Simulation summary

At the r2SCAN+rVV10 level, wurtzite Al0.67Sc0.33N with Mg on 2.08% of the cation sites and Si on 2.08% of the cation sites (stress-free, one quasi-random Al30Sc16SiMgN48 cell) shows a mean Born effective charge of silicon at right angles to the c axis of 3.20 e, a mean Z*∥(Si), parallel to c of 3.43 e, a mean Born effective charge of nitrogen at right angles to the c axis of -2.75 e and a mean Z*∥(N), parallel to c of -2.92 e.